BiZn2O3(OH)3 (space group P2_1/m) by a fit to the RPA's screening (on r2SCAN's bands) → screening wave vector 1.36 Å⁻¹
MgInAlSiO6 (space group P21) by a fit to the RPA's screening (on r2SCAN's bands) → screening wave vector 1.50 Å⁻¹
Zn3BeSe4 (space group P-43m) by a fit to the RPA's screening (on r2SCAN's bands) → screening wave vector 1.24 Å⁻¹
Ca2WTeO8 (space group P2/c) by a fit to the RPA's screening (on r2SCAN's bands) → screening wave vector 1.42 Å⁻¹
Sc2BrF5 (space group P4/mmm) by a fit to the RPA's screening (on r2SCAN's bands) → screening wave vector 1.26 Å⁻¹
NaMgAl13Te20 (space group P1) by a fit to the RPA's screening (on r2SCAN's bands) → screening wave vector 1.13 Å⁻¹
LaAlSi2S6 (space group R3) by a fit to the RPA's screening (on r2SCAN's bands) → screening wave vector 1.24 Å⁻¹
CaMgSe2 (space group R-3m) by a fit to the RPA's screening (on r2SCAN's bands) → screening wave vector 1.24 Å⁻¹
monoclinic copper germanium sulfide (space group Cc) by a fit to the RPA's screening (on r2SCAN's bands) → screening wave vector 1.28 Å⁻¹
LiSr4BiTe3 (space group Pbcm) by a fit to the RPA's screening (on r2SCAN's bands) → screening wave vector 1.13 Å⁻¹
Li5Ag4CuSc6In4O20 (space group C2/m) by a fit to the RPA's screening (on r2SCAN's bands) → screening wave vector 1.39 Å⁻¹
La2Pt2O5 (space group P4_2/m) by a fit to the RPA's screening (on r2SCAN's bands) → screening wave vector 1.43 Å⁻¹
MgHgSi2P4 (space group I-4) by a fit to the RPA's screening (on r2SCAN's bands) → screening wave vector 1.23 Å⁻¹
CuPSe2 (space group P21/c) by a fit to the RPA's screening (on r2SCAN's bands) → screening wave vector 1.23 Å⁻¹
Cs6Pb5InBr18 (space group P-1) by a fit to the RPA's screening (on r2SCAN's bands) → screening wave vector 1.10 Å⁻¹
Bi2OF4 (space group C2/c) by a fit to the RPA's screening (on r2SCAN's bands) → screening wave vector 1.36 Å⁻¹